Simulation summary

[DFT-HSE06] Bi2Al2Ga3Sb3 (space group C2): formation energy per atom = -0.17 eV/atom
[DFT-r2SCAN] InCu2Ag3 (space group P-6m2): formation energy per atom = 0.13 eV/atom
[DFT-HSE06] GaAl2BN4 (space group R3m) (remark: doubtful: it includes the strain energy of another functional's geometry): formation energy per atom = -0.98 eV/atom
[DFT-r2SCAN] Ga3Ni2Sr (space group P6/mmm): formation energy per atom = -0.40 eV/atom
[DFT-r2SCAN] Ir3CoNb2 (space group R-3m) (remark: doubtful): formation energy per atom = -0.30 eV/atom
[DFT (LDA)] In2Ba3As4 (space group C2/m): formation energy per atom = -0.95 eV/atom
[MACE-MPA-0 (machine-learned potential)] GaAlIn4As4Sb2 (space group P1): formation energy per atom = -0.22 eV/atom
[r²SCAN+D3(BJ)-ATM] MgGe2O5 (space group Cmcm): formation energy per atom = -2.09 eV/atom
[SCAN] TaMoC2 (space group P6_3/mmc) (remark: doubtful: it includes the strain energy of another functional's geometry): formation energy per atom = -0.17 eV/atom
[DFT (LDA)] AlCu3 (space group P6_3/mmc): formation energy per atom = -0.21 eV/atom [lab value: AlCu3 (phase not stated): formation enthalpy = -16.8 kcal/mol (298 K)]
[PET-OMat-S (machine-learned potential)] Hf2InN2 (space group P2/m) (remark: doubtful: it includes the strain energy of another functional's geometry): formation energy per atom = -1.12 eV/atom
[DFT-HSE06] Sc4AlN5 (space group I4/m): formation energy per atom = -1.86 eV/atom
[LAK] Sn3MgO4 (space group Amm2) (remark: doubtful: it includes the strain energy of another functional's geometry): formation energy per atom = -1.71 eV/atom
[DFT (LDA)] SnCdS2 (space group R-3m) (remark: doubtful: it includes the strain energy of another functional's geometry): formation energy per atom = -0.55 eV/atom
[SCAN] KNa2Au3SbP (space group R3m): formation energy per atom = -0.54 eV/atom
[DFT-PBEsol] Ga2Ba2O5 (space group C2/m): formation energy per atom = -2.30 eV/atom
[BLYP] RhKCs2F6 (space group Fm-3m) (remark: doubtful: it includes the strain energy of another functional's geometry): formation energy per atom = -2.49 eV/atom
[DFT-PBEsol] barium triselenide (BaSe3) (space group C2/m): formation energy per atom = -1.03 eV/atom
[DFT-r2SCAN] rubidium hexachlorostannate(IV) (Rb2SnCl6) (space group P-3m1): formation energy per atom = -1.73 eV/atom [lab value: Rb2SnCl6 (Fm-3m): formation enthalpy = -1529 kJ/mol (single crystal, 298 K)]
[rVV10] InSc2Ag3Se6 (space group C2/m) (remark: doubtful: it includes the strain energy of another functional's geometry): formation energy per atom = -0.73 eV/atom
[DFT-PBEsol] Sn3In3Sr2BaH3 (space group R3): formation energy per atom = -0.45 eV/atom
[RPA@PBEsol] Al3Ni5 (space group Im-3m) (remark: doubtful: it includes the strain energy of another functional's geometry): formation energy per atom = -0.46 eV/atom
[DFT-HSE06] ordered In1.5Ga0.5Te3 (space group R3): formation energy per atom = -0.28 eV/atom
[DFT (LDA)] Sn2As2STe4 (space group P-3m1) (remark: doubtful: it includes the strain energy of another functional's geometry): formation energy per atom = -0.16 eV/atom